When a Zn atom (bonded to 5 O; 3.85 Å from the defect) at an O vacancy holding one H (charge +1; as H on metal; the missing O was bonded to 2 In and 1 Zn; nearest metals Zn at 1.9 Å, In at 2.1 Å, In at 2.3 Å, Ga at 3.2 Å and Ga at 3.3 Å) in a-InGaZnO4 (cooling rate 270 K/ps) is calculated with DFT-r2SCAN (remark: such values missed their lab check; a learned potential made the glass), the nuclear quadrupole coupling constant C_Q of ⁶⁷Zn is 33.3 MHz and the asymmetry η_Q of the quadrupole coupling tensor is 0.27.